Computed values

orthorhombic ThNi2In (Pmma); r²SCAN; formation energy per atom: -0.45 eV per atom
tetragonal ThTiO4 (I41/a); r2SCAN+rVV10; formation energy per atom: -3.79 eV per atom
monoclinic Cu2ZnGeTe3S (Cm); r2SCAN+rVV10; formation energy per atom: -0.27 eV per atom
ZnAlAsS (Pmn21); r2SCAN+rVV10; formation energy per atom: -0.78 eV per atom
U2RhGa3 (Cm); r²SCAN; formation energy per atom: -0.48 eV per atom
TlAsSe3 (P21); HSE06+D3; formation energy per atom: -0.19 eV per atom
HfTa3Ga2 (Fmm2); r²SCAN; formation energy per atom: -0.36 eV per atom
monoclinic Nb15IrC8 (Cm); GGA-PBEsol; formation energy per atom: -0.50 eV per atom
orthorhombic Ag2SnTeS2 (Pna21), without spin polarization; r2SCAN+rVV10; formation energy per atom: -0.24 eV per atom
tetragonal ordered Mg0.5Hg0.0625Cd0.1875Zn0.25S (I-4m2); r2SCANh; formation energy per atom: -1.26 eV per atom
orthorhombic HfW15Ru48 (Fmm2); r²SCAN; formation energy per atom: -0.06 eV per atom
orthorhombic Ba2SnSb3 (Pnma); r2SCAN+rVV10; formation energy per atom: -0.84 eV per atom
monoclinic K3LiPtO4 (C2/c); HSE; formation energy per atom: -1.22 eV per atom
tetragonal CuCd2GaTe4 (I-4); r²SCAN; formation energy per atom: -0.44 eV per atom
orthorhombic silver metasilicate (P212121); r²SCAN; formation energy per atom: -1.58 eV per atom
TaB (Cmcm); r²SCAN; formation energy per atom: -0.88 eV per atom